Relaxed structures from a DFT study of C on Si's site near the interface of SiO2 on the polar faces of 4H-SiC

They can include metastable forms and reference structures, such as a clean host or a free molecule. Learned potentials proposed many of the starting structures, and made any amorphous part.

A periodic cell (C92H8O63Si119, charge +1, net moment 1 μB), relaxed in r2SCAN:
282
Lattice="11.0972 0 0 -0.4268 11.089 0 -0.8096 0.6209 25.9901" pbc="T T T"
C 4.065 4.655 0.489
C 4.941 1.655 0.639
C 3.182 7.651 0.622
C 7.982 1.089 0.703
C 0.932 5.328 0.69
C 6.168 6.884 0.68
C 8.295 9.053 0.68
C 2.323 10.586 0.737
C 10.857 0.15 0.751
C 1.894 2.415 0.751
C 10.033 3.073 0.84
C 7.041 3.917 0.764
C 9.234 6.061 0.754
C 0.194 8.322 0.793
C 5.311 9.84 0.765
Si 2.746 5.877 1.129
Si 3.635 2.921 1.222
Si 7.045 10.353 1.236
Si 6.603 2.201 1.33
Si 5.742 5.155 1.277
Si 7.878 7.334 1.294
Si 4.889 8.107 1.317
Si 1.906 8.848 1.33
Si 4.039 11.066 1.345
Si 1.466 0.69 1.364
Si 0.614 3.609 1.389
Si 8.75 4.337 1.373
Si -0.217 6.622 1.422
Si 9.994 9.536 1.357
Si 9.641 1.388 1.494
C 2.75 5.857 3.1
C 1.478 0.688 3.249
C 6.605 2.168 3.221
C 3.629 2.915 3.154
C 8.744 4.381 3.248
C 5.735 5.129 3.18
C 7.895 7.329 3.193
C 4.888 8.088 3.202
C 1.915 8.825 3.221
C 10.01 9.543 3.244
C 7.045 10.332 3.167
C 4.043 11.053 3.228
C 9.609 1.403 3.329
C 0.633 3.63 3.264
C -0.21 6.59 3.273
Si 6.179 0.446 3.846
Si 3.192 1.196 3.847
Si 5.317 3.404 3.83
Si 2.35 4.144 3.815
Si 7.445 5.614 3.837
Si 4.452 6.357 3.804
Si 1.506 7.091 3.838
Si 6.605 8.586 3.808
Si 0.218 1.913 3.914
Si 8.306 2.652 3.878
Si 10.453 4.864 3.882
Si 9.591 7.824 3.87
Si 3.616 9.325 3.854
Si 0.627 10.046 3.87
Si 8.732 10.768 3.889
C 6.178 0.428 5.743
C 5.321 3.392 5.734
C 2.352 4.138 5.73
C 7.448 5.61 5.733
C 4.458 6.354 5.714
C 1.501 7.085 5.737
C 6.601 8.575 5.716
C 3.192 1.184 5.753
C 0.209 1.909 5.79
C 8.304 2.645 5.762
C 10.45 4.863 5.762
C 9.592 7.82 5.756
C 3.616 9.316 5.75
C 0.629 10.042 5.767
C 8.73 10.766 5.772
Si 1.49 0.679 6.4
Si 9.586 1.406 6.382
Si 6.594 2.147 6.372
Si 3.621 2.902 6.383
Si 0.647 3.64 6.378
Si 8.734 4.373 6.367
Si 5.736 5.122 6.353
Si 2.771 5.855 6.378
Si -0.208 6.59 6.365
Si 7.873 7.338 6.354
Si 4.894 8.076 6.36
Si 1.916 8.809 6.384
Si 10.019 9.542 6.393
Si 7.023 10.286 6.388
Si 4.046 11.036 6.385
C 8.734 4.367 8.245
C 5.73 5.121 8.239
C -0.208 6.592 8.243
C 7.866 7.342 8.233
C 1.483 0.68 8.291
C 9.58 1.4 8.257
C 6.585 2.135 8.257
C 3.618 2.894 8.284
C 0.649 3.638 8.259
C 2.764 5.851 8.277
C 4.892 8.073 8.259
C 1.912 8.806 8.277
C 10.015 9.545 8.279
C 7.017 10.288 8.282
C 4.039 11.03 8.284
Si 6.997 3.865 8.84
Si 9.168 6.122 8.829
Si 7.879 0.923 8.919
Si 4.888 1.658 8.944
Si 1.915 2.408 8.93
Si 10.043 3.114 8.856
Si 4.039 4.615 8.922
Si 1.059 5.354 8.915
Si 6.169 6.838 8.89
Si 3.195 7.573 8.919
Si 0.204 8.309 8.905
Si 8.302 9.053 8.905
Si 5.314 9.79 8.925
Si 2.337 10.53 8.92
Si -0.658 11.273 8.913
C 10.052 3.098 10.718
C 6.984 3.852 10.691
C 9.162 6.124 10.678
C 7.879 0.926 10.83
C 1.908 2.413 10.836
C 4.038 4.612 10.83
C 1.053 5.347 10.824
C 6.166 6.834 10.788
C 3.194 7.572 10.825
C 0.194 8.3 10.794
C 8.296 9.05 10.8
C 5.309 9.788 10.831
C 2.327 10.528 10.808
C -0.667 11.279 10.805
C 4.88 1.654 10.873
Si 8.728 4.362 11.114
Si 1.471 0.68 11.426
Si 5.769 5.098 11.403
Si -0.259 6.566 11.409
Si 7.879 7.305 11.4
Si 1.895 8.804 11.433
Si 10.011 9.548 11.409
Si 9.585 1.43 11.47
Si 6.604 2.169 11.465
Si 3.6 2.904 11.518
Si 0.602 3.627 11.472
Si 2.763 5.849 11.469
Si 4.899 8.066 11.479
Si 7.018 10.284 11.455
Si 4.019 11.003 11.496
C 8.741 4.334 12.838
C 1.475 0.674 13.282
C 5.816 5.077 13.281
C -0.286 6.532 13.308
C 7.9 7.268 13.293
C 1.876 8.794 13.305
C 10.013 9.556 13.276
C 7.019 10.277 13.341
C 9.583 1.449 13.447
C 6.618 2.174 13.396
C 0.564 3.622 13.421
C 2.782 5.857 13.373
C 4.917 8.052 13.42
C 4.014 10.977 13.416
C 3.581 2.915 13.481
Si 7.634 5.437 13.818
Si 8.352 2.878 13.903
Si 10.193 4.793 13.871
Si 4.552 6.296 13.945
Si 1.417 7.072 13.915
Si 9.593 7.814 13.864
Si 0.612 10.042 13.905
Si 6.164 0.425 13.984
Si 3.156 1.141 13.998
Si 0.224 1.87 14.019
Si 5.346 3.411 13.984
Si 6.659 8.525 13.983
Si 8.725 10.773 13.955
Si 2.243 4.193 14.062
Si 3.551 9.212 14.058
C 8.715 4.409 15.166
H 1.251 7.145 15.36
O 9.537 7.94 15.492
O 0.655 10.198 15.549
O 6.044 0.425 15.595
O 2.938 1.004 15.628
O 5.514 3.621 15.611
O 4.791 6.156 15.571
O 6.987 8.555 15.613
O 8.731 10.509 15.584
O 0.425 1.648 15.676
O 1.98 4.47 15.672
O 3.312 8.93 15.671
Si 8.485 8.997 16.158
Si 1.51 0.521 16.264
H 8.694 4.449 16.252
Si 5.179 4.906 16.546
H 10.389 1.755 17.101
Si 2.385 5.113 17.116
O 2.428 6.728 17.099
Si 3.057 8.227 17.134
Si 6.204 0.726 17.164
O 7.428 1.765 17.328
O 3.867 4.55 17.418
O 6.267 5.272 17.675
O 8.757 8.924 17.722
O 4.863 1.427 17.761
O 4.516 8.164 17.809
O 9.997 1.49 17.944
O 6.069 10.377 17.866
O 1.163 11.448 17.867
O 2.055 9.069 18.086
O 1.48 4.556 18.333
Si 8.594 2.111 18.396
O 8.712 3.73 18.547
Si 5.57 9.042 18.649
O 8.945 6.433 18.708
Si 8.377 7.937 18.946
O 6.764 8.024 19.031
Si 1.447 10.272 18.988
Si 4.542 2.196 19.159
O 2.981 2.588 19.294
Si 5.878 5.019 19.273
O 5.483 3.461 19.413
Si 8.698 5.035 19.512
Si 1.855 3.679 19.661
H 4.823 5.909 19.748
O 8.159 1.373 19.772
O 0.085 9.909 19.779
O 4.868 9.54 20.003
O 0.504 2.953 20.184
O 7.221 5.204 20.157
O 2.506 10.643 20.175
O 4.96 1.148 20.307
O 9.01 8.523 20.294
O 9.789 4.816 20.678
Si 4.053 10.747 20.68
O 2.383 4.648 20.883
Si 10.054 9.588 20.9
Si 8.659 1.096 21.277
Si -0.53 3.535 21.307
O 9.235 10.911 21.347
O 9.506 2.405 21.732
O 0.908 6.608 21.85
O 7.333 0.883 22.201
Si 1.597 5.18 22.206
O -0.413 8.865 22.218
O 4.485 10.657 22.242
O 0.412 4.095 22.519
Si 0.096 7.507 22.917
Si 5.605 11.508 23.062
O 2.508 5.472 23.517
O 9.915 6.601 23.466
O 5.245 1.575 23.84
O 1.126 7.851 24.125
O 4.158 3.717 24.227
O 9.805 2.17 24.339
O 8.944 4.715 24.281
O 5.07 6.023 24.287
O 3.94 8.225 24.264
O 6.724 8.243 24.3
O 2.316 10.107 24.294
O 8.687 10.485 24.319
O 6.131 10.634 24.306
O -0.016 11.325 24.314
O 2.646 1.595 24.352
Si 3.686 5.185 24.59
C 9.63 5.938 24.626
Si 4.096 2.218 24.741
Si 5.327 7.541 24.799
Si 2.432 8.568 24.76
Si 7.332 9.704 24.817
Si 10.049 0.641 24.869
Si 1.488 11.346 24.877
Si 8.866 3.269 25.09
O 7.5 2.235 25.314
O -0.214 5.648 25.261
O 8.761 6.802 25.308
H 0.997 3.053 25.646
H 6.262 4.523 25.659
H -0.637 8.893 25.689
H 4.461 10.465 25.663

A periodic cell (C92H8O63Si119, charge -2), relaxed in r2SCAN:
282
Lattice="11.0972 0 0 -0.4268 11.089 0 -0.8096 0.6209 25.9901" pbc="T T T"
C 4.036 4.635 0.529
Si 10.803 6.577 0.636
C 3.151 7.629 0.644
C 4.904 1.63 0.677
C 1.845 2.401 0.75
C 9.919 3.053 0.746
C 0.174 8.384 0.731
C 10.812 0.143 0.79
C 6.997 3.88 0.813
C 6.136 6.855 0.761
C 8.245 9.036 0.757
C 5.278 9.804 0.833
C 2.288 10.576 0.773
C 7.906 0.951 0.859
C 1.01 5.367 0.886
C 9.132 6.095 1.111
Si 3.585 2.902 1.236
Si 2.71 5.857 1.201
Si 0.532 3.645 1.274
Si 5.714 5.113 1.321
Si 1.863 8.825 1.343
Si 1.416 0.685 1.382
Si 6.574 2.162 1.378
Si 8.713 4.33 1.392
Si 7.835 7.323 1.411
Si 4.848 8.073 1.366
Si 9.961 9.522 1.389
Si 6.998 10.292 1.377
Si 4.003 11.04 1.378
Si 9.59 1.394 1.506
C 3.583 2.891 3.176
C 0.576 3.597 3.231
C 5.696 5.102 3.231
C 2.756 5.843 3.17
C 1.866 8.794 3.235
C 1.435 0.664 3.273
C 6.553 2.134 3.275
C 8.682 4.321 3.304
C -0.295 6.544 3.293
C 7.807 7.331 3.304
C 4.84 8.066 3.257
C 9.964 9.515 3.275
C 6.989 10.286 3.274
C 3.996 11.024 3.267
C 9.57 1.383 3.362
Si 2.29 4.123 3.802
Si 10.402 4.831 3.847
Si 1.435 7.04 3.788
Si 6.13 0.418 3.889
Si 3.146 1.174 3.859
Si 0.176 1.902 3.913
Si 8.262 2.617 3.912
Si 5.274 3.378 3.855
Si 7.411 5.58 3.872
Si 4.422 6.332 3.856
Si 9.542 7.779 3.862
Si 6.542 8.562 3.894
Si 3.562 9.292 3.875
Si 0.582 10.017 3.876
Si 8.697 10.746 3.915
C 2.308 4.116 5.739
C 1.454 7.064 5.735
C 6.133 0.41 5.788
C 3.152 1.166 5.776
C 0.172 1.891 5.808
C 8.261 2.616 5.804
C 5.279 3.375 5.769
C 10.411 4.836 5.771
C 7.411 5.586 5.777
C 4.43 6.339 5.766
C 9.551 7.801 5.78
C 6.549 8.559 5.79
C 3.572 9.295 5.781
C 0.59 10.023 5.784
C 8.694 10.747 5.806
Si 1.449 0.663 6.403
Si 9.552 1.388 6.395
Si 6.553 2.131 6.394
Si 3.577 2.889 6.388
Si 0.606 3.624 6.376
Si 8.702 4.351 6.375
Si 5.702 5.105 6.377
Si 2.725 5.839 6.371
Si -0.251 6.567 6.355
Si 7.836 7.32 6.374
Si 4.849 8.06 6.396
Si 1.869 8.784 6.382
Si 9.98 9.52 6.4
Si 6.984 10.273 6.415
Si 4.001 11.018 6.4
C 1.453 0.665 8.307
C 9.553 1.387 8.279
C 6.554 2.124 8.286
C 3.585 2.883 8.301
C 0.617 3.624 8.271
C 8.707 4.353 8.27
C 5.702 5.107 8.27
C 2.73 5.838 8.29
C -0.239 6.576 8.255
C 7.838 7.328 8.262
C 4.857 8.061 8.296
C 1.878 8.79 8.29
C 9.987 9.53 8.299
C 6.99 10.278 8.314
C 4.006 11.017 8.307
Si 9.14 6.109 8.838
Si 7.851 0.916 8.93
Si 4.855 1.65 8.948
Si 1.883 2.398 8.929
Si 10.015 3.104 8.861
Si 6.97 3.855 8.853
Si 4.006 4.607 8.923
Si 1.025 5.343 8.913
Si 6.14 6.828 8.902
Si 3.159 7.561 8.925
Si 0.172 8.293 8.908
Si 8.274 9.041 8.916
Si 5.283 9.782 8.936
Si 2.303 10.516 8.923
Si -0.689 11.261 8.918
C 10.031 3.093 10.731
C 6.966 3.847 10.71
C 9.143 6.117 10.696
C 7.858 0.921 10.848
C 1.887 2.408 10.845
C 4.016 4.61 10.84
C 1.031 5.342 10.835
C 6.147 6.829 10.806
C 3.171 7.567 10.84
C 0.173 8.293 10.81
C 8.278 9.043 10.819
C 5.29 9.784 10.846
C 2.306 10.521 10.82
C -0.688 11.271 10.819
C 4.859 1.65 10.886
Si 8.713 4.353 11.12
Si 1.452 0.674 11.421
Si 5.751 5.091 11.403
Si -0.277 6.559 11.413
Si 7.864 7.297 11.405
Si 1.876 8.797 11.434
Si 9.995 9.54 11.414
Si 9.568 1.424 11.467
Si 6.586 2.163 11.466
Si 3.581 2.902 11.508
Si 0.585 3.621 11.467
Si 2.743 5.844 11.466
Si 4.881 8.06 11.475
Si 7.003 10.277 11.455
Si 4.003 10.997 11.49
C 8.723 4.338 12.847
C 1.462 0.679 13.282
C 5.799 5.08 13.288
C -0.3 6.534 13.322
C 7.886 7.27 13.308
C 1.864 8.798 13.316
C 10.003 9.558 13.29
C 7.01 10.276 13.346
C 6.604 2.175 13.405
C 0.55 3.628 13.429
C 2.768 5.861 13.377
C 4.905 8.056 13.422
C 4.008 10.982 13.416
C 9.569 1.451 13.456
C 3.569 2.924 13.475
Si 7.62 5.437 13.82
Si 8.34 2.878 13.905
Si 10.18 4.793 13.874
Si 4.54 6.301 13.937
Si 1.406 7.074 13.917
Si 9.581 7.814 13.872
Si 0.605 10.048 13.905
Si 6.16 0.423 13.977
Si 3.153 1.151 13.966
Si 0.212 1.877 14.008
Si 5.333 3.414 13.98
Si 6.648 8.526 13.983
Si 3.546 9.219 14.047
Si 8.716 10.776 13.953
Si 2.235 4.198 14.056
C 8.703 4.407 15.173
H 1.248 7.149 15.365
O 9.524 7.945 15.506
O 6.079 0.403 15.594
O 2.959 1.041 15.598
O 5.502 3.632 15.614
O 4.788 6.176 15.567
O 6.974 8.562 15.62
O 0.667 10.224 15.554
O 8.72 10.516 15.588
O 0.426 1.672 15.67
O 1.995 4.49 15.674
O 3.337 8.953 15.671
Si 1.535 0.562 16.227
Si 8.471 9.005 16.159
H 8.681 4.445 16.259
Si 5.191 4.929 16.535
H 10.406 1.757 17.132
Si 2.403 5.148 17.107
O 2.446 6.766 17.107
Si 3.099 8.255 17.131
Si 6.245 0.722 17.154
O 7.47 1.755 17.332
O 3.884 4.591 17.422
O 4.901 1.435 17.716
O 6.285 5.304 17.656
O 8.74 8.955 17.725
O 1.685 0.448 17.82
O 4.565 8.168 17.8
O 6.097 10.386 17.887
O 10.021 1.509 17.984
O 2.119 9.131 18.076
O 1.503 4.587 18.321
Si 8.611 2.137 18.419
O 8.717 3.763 18.503
O 8.951 6.478 18.702
Si 5.587 9.059 18.672
Si 1.49 10.358 18.933
Si 8.409 7.984 18.976
Si 4.575 2.205 19.109
O 6.795 8.077 19.11
O 3.011 2.577 19.195
Si 5.906 5.033 19.257
O 5.51 3.474 19.363
Si 8.723 5.061 19.484
Si 1.922 3.681 19.623
O 0.039 10.075 19.56
H 4.854 5.921 19.738
O 8.163 1.447 19.81
O 4.822 9.553 19.988
O 0.569 2.97 20.144
O 7.249 5.216 20.133
O 2.493 10.696 20.177
O 4.986 1.161 20.257
O 9.117 8.578 20.287
O 9.855 4.846 20.593
Si 4.051 10.784 20.682
O 2.56 4.604 20.815
Si -0.952 9.722 20.792
Si 8.689 1.169 21.322
Si -0.454 3.595 21.267
O 9.27 10.973 21.316
O 1.316 6.739 21.61
O 9.595 2.461 21.699
O -0.008 9.091 21.949
Si 1.78 5.246 22.104
O 7.366 0.905 22.236
O 4.5 10.711 22.222
O 0.542 4.223 22.376
Si 0.427 7.682 22.591
O -0.916 6.786 22.859
Si 5.634 11.504 23.107
O 2.583 5.483 23.481
O 5.239 1.526 23.904
O 1.27 7.853 23.963
O 7.712 4.118 24.096
C 10.014 6.315 24.125
O 6.116 10.492 24.245
O 9.637 2.096 24.308
O 4.121 3.685 24.254
O 5.05 6.014 24.348
O 4.011 8.273 24.33
O 2.3 10.112 24.341
O 2.636 1.573 24.371
O -0.856 5.177 24.433
O 6.792 8.144 24.417
O 8.683 10.413 24.375
O -0.055 11.354 24.354
Si 3.686 5.161 24.64
Si 4.083 2.193 24.79
Si 2.479 8.57 24.789
Si 9.979 0.64 24.911
O 9.664 7.288 24.913
Si 5.355 7.505 24.892
Si 7.329 9.651 24.891
Si 1.45 11.345 24.921
Si 8.479 3.112 24.97
O 7.461 1.779 25.46
H 0.976 3.003 25.642
H 6.295 4.475 25.702
H -0.595 9.264 25.656
H 4.482 10.439 25.729

A periodic cell (C92H8O63Si119, charge +2), relaxed in r2SCAN:
282
Lattice="11.0972 0 0 -0.4268 11.089 0 -0.8096 0.6209 25.9901" pbc="T T T"
C 4.065 4.631 0.497
C 4.938 1.629 0.636
C 3.195 7.635 0.616
C 10.865 0.11 0.746
C 1.894 2.387 0.728
C 10.004 3.029 0.709
C 7.04 3.872 0.746
C 0.96 5.351 0.743
C 6.18 6.848 0.693
C 8.289 9.034 0.698
C 2.325 10.569 0.749
C 7.968 0.982 0.754
C 9.263 6.063 0.777
C 0.202 8.297 0.811
C 5.314 9.806 0.789
Si 3.631 2.898 1.222
Si 2.783 5.868 1.157
Si 6.59 2.166 1.34
Si 0.585 3.567 1.308
Si 8.758 4.292 1.311
Si 5.749 5.115 1.278
Si 7.873 7.322 1.314
Si 4.899 8.076 1.332
Si 1.92 8.834 1.338
Si 7.027 10.294 1.31
Si 1.464 0.667 1.365
Si 9.991 9.514 1.374
Si 4.041 11.041 1.353
Si 9.648 1.361 1.471
Si -0.201 6.62 1.496
C 3.629 2.896 3.15
C 2.761 5.847 3.111
C 1.479 0.674 3.247
C 6.608 2.142 3.222
C 0.625 3.622 3.208
C 8.751 4.363 3.211
C 5.741 5.104 3.18
C 7.9 7.31 3.206
C 4.894 8.066 3.214
C 1.921 8.809 3.227
C 7.045 10.3 3.21
C 4.046 11.034 3.235
C 9.616 1.393 3.313
C -0.21 6.583 3.313
C 10.012 9.526 3.255
Si 3.193 1.178 3.848
Si 5.316 3.386 3.832
Si 2.345 4.128 3.799
Si 7.453 5.589 3.832
Si 4.462 6.337 3.816
Si 6.605 8.559 3.836
Si 6.177 0.424 3.863
Si 0.221 1.906 3.897
Si 8.312 2.639 3.867
Si 10.45 4.842 3.873
Si 1.517 7.081 3.856
Si 9.586 7.816 3.893
Si 3.621 9.307 3.863
Si 0.631 10.033 3.874
Si 8.738 10.757 3.894
C 5.322 3.378 5.732
C 2.35 4.126 5.717
C 7.455 5.595 5.73
C 4.464 6.34 5.72
C 1.507 7.075 5.746
C 6.603 8.559 5.732
C 6.18 0.416 5.753
C 3.194 1.172 5.752
C 0.212 1.904 5.777
C 8.307 2.636 5.753
C 10.452 4.848 5.754
C 9.593 7.811 5.77
C 3.62 9.303 5.757
C 0.633 10.031 5.769
C 8.736 10.758 5.774
Si 1.492 0.671 6.397
Si 9.591 1.4 6.378
Si 6.599 2.136 6.374
Si 3.621 2.891 6.379
Si 0.649 3.629 6.375
Si 8.739 4.36 6.366
Si 5.744 5.108 6.354
Si 2.774 5.841 6.379
Si -0.205 6.578 6.367
Si 7.877 7.323 6.364
Si 4.897 8.063 6.371
Si 1.92 8.8 6.39
Si 10.023 9.535 6.399
Si 7.028 10.276 6.394
Si 4.048 11.025 6.391
C 8.738 4.361 8.244
C 5.734 5.114 8.239
C -0.205 6.584 8.244
C 7.869 7.334 8.238
C 1.485 0.675 8.287
C 9.584 1.396 8.254
C 6.589 2.13 8.257
C 3.62 2.889 8.28
C 0.651 3.633 8.256
C 2.767 5.844 8.277
C 4.894 8.065 8.265
C 1.914 8.8 8.279
C 10.018 9.54 8.282
C 7.021 10.281 8.286
C 4.041 11.024 8.287
Si 7.002 3.858 8.842
Si 9.173 6.114 8.832
Si 7.884 0.918 8.921
Si 4.892 1.653 8.945
Si 1.919 2.402 8.929
Si 10.048 3.108 8.857
Si 4.043 4.609 8.922
Si 1.063 5.348 8.917
Si 6.173 6.831 8.896
Si 3.198 7.567 8.923
Si 0.207 8.302 8.907
Si 8.306 9.046 8.911
Si 5.318 9.784 8.929
Si 2.34 10.525 8.921
Si -0.655 11.269 8.914
C 10.056 3.098 10.719
C 6.986 3.852 10.692
C 9.165 6.124 10.68
C 7.882 0.926 10.83
C 1.911 2.415 10.832
C 4.042 4.613 10.828
C 1.055 5.347 10.824
C 6.169 6.833 10.79
C 3.196 7.572 10.827
C 0.196 8.299 10.795
C 8.298 9.049 10.803
C 5.312 9.788 10.831
C 2.329 10.529 10.806
C -0.666 11.28 10.803
C 4.883 1.655 10.872
Si 8.728 4.365 11.118
Si 1.472 0.684 11.425
Si 5.771 5.1 11.408
Si -0.258 6.568 11.415
Si 7.881 7.306 11.407
Si 1.895 8.806 11.435
Si 10.012 9.55 11.414
Si 9.586 1.432 11.474
Si 6.606 2.17 11.469
Si 3.601 2.909 11.519
Si 0.604 3.63 11.475
Si 2.764 5.851 11.473
Si 4.901 8.066 11.483
Si 7.019 10.286 11.459
Si 4.021 11.004 11.496
C 8.746 4.335 12.841
C 1.478 0.68 13.276
C 5.821 5.081 13.282
C -0.283 6.536 13.313
C 7.904 7.27 13.298
C 1.879 8.799 13.304
C 10.018 9.56 13.278
C 7.022 10.282 13.343
C 9.586 1.453 13.443
C 6.622 2.178 13.396
C 0.567 3.628 13.418
C 2.786 5.861 13.374
C 4.922 8.056 13.418
C 4.019 10.981 13.41
C 3.584 2.924 13.475
Si 7.637 5.441 13.825
Si 8.353 2.883 13.91
Si 10.195 4.798 13.878
Si 4.554 6.301 13.95
Si 1.42 7.079 13.921
Si 9.596 7.82 13.874
Si 0.617 10.051 13.908
Si 6.164 0.432 13.991
Si 3.162 1.151 13.986
Si 0.226 1.879 14.017
Si 5.347 3.417 13.989
Si 6.662 8.53 13.99
Si 8.728 10.78 13.958
Si 2.243 4.202 14.07
Si 3.554 9.219 14.057
C 8.717 4.413 15.17
H 1.255 7.155 15.365
O 9.538 7.952 15.5
O 0.666 10.22 15.548
O 6.035 0.441 15.598
O 2.953 1.029 15.612
O 5.513 3.629 15.613
O 4.792 6.161 15.571
O 6.99 8.566 15.616
O 8.734 10.521 15.585
O 0.43 1.669 15.669
O 1.97 4.487 15.676
O 3.317 8.938 15.663
Si 1.526 0.551 16.249
Si 8.486 9.011 16.165
H 8.695 4.454 16.257
Si 5.176 4.912 16.552
H 10.391 1.777 17.142
Si 2.38 5.13 17.125
O 2.433 6.746 17.103
Si 3.069 8.242 17.132
Si 6.201 0.753 17.168
O 7.427 1.793 17.312
O 3.859 4.554 17.415
O 6.259 5.284 17.679
O 8.753 8.953 17.729
O 4.861 1.453 17.768
O 4.534 8.176 17.792
O 1.207 11.509 17.845
O 6.071 10.403 17.866
O 9.984 1.509 17.976
O 2.073 9.107 18.069
O 1.479 4.584 18.349
Si 8.575 2.144 18.401
O 8.706 3.763 18.548
Si 5.569 9.066 18.644
O 8.935 6.466 18.707
Si 8.377 7.969 18.957
Si 1.457 10.32 18.95
O 6.766 8.065 19.057
Si 4.531 2.219 19.167
O 2.968 2.61 19.305
Si 5.865 5.04 19.281
O 5.471 3.483 19.426
Si 8.683 5.07 19.511
Si 1.845 3.7 19.677
H 4.806 5.933 19.742
O 0.04 10.001 19.652
O 8.104 1.419 19.772
O 4.831 9.557 19.98
O 0.49 2.995 20.213
O 7.209 5.238 20.157
O 2.474 10.657 20.183
O 4.936 1.163 20.314
O 9.038 8.556 20.299
O 9.781 4.874 20.675
Si 4.029 10.76 20.672
Si 10.059 9.691 20.809
O 2.379 4.657 20.911
Si 8.623 1.148 21.272
Si -0.565 3.586 21.315
O 9.217 10.971 21.311
O 9.474 2.453 21.715
O 0.923 6.641 21.813
O -0.255 9.037 22.089
O 7.317 0.894 22.215
Si 1.583 5.199 22.216
O 4.471 10.647 22.228
O 0.362 4.165 22.541
Si 0.261 7.713 22.79
Si 5.592 11.484 23.057
O 2.469 5.493 23.548
O 9.986 7 23.53
O 5.21 1.525 23.859
O 1.252 7.983 24.021
O 8.199 4.32 24.116
O 4.129 3.703 24.212
O 9.707 2.012 24.293
O 5.048 6.006 24.292
O 6.767 8.183 24.33
O 4.021 8.261 24.271
O 2.444 10.178 24.349
O 8.723 10.353 24.333
O 6.131 10.571 24.272
O 0.003 11.234 24.327
O 2.595 1.631 24.37
Si 3.671 5.17 24.59
Si 4.073 2.208 24.734
C 9.892 6.577 24.735
Si 5.36 7.504 24.81
Si 2.531 8.627 24.766
Si 7.326 9.665 24.823
Si 8.642 3.087 24.942
Si 1.501 11.35 24.893
Si 9.627 11.633 24.861
O -0.147 6.025 25.249
O 8.759 6.814 25.302
O 7.432 1.922 25.377
H 1.021 2.991 25.621
H 6.282 4.473 25.638
H -0.624 8.896 25.705
H 4.507 10.446 25.686
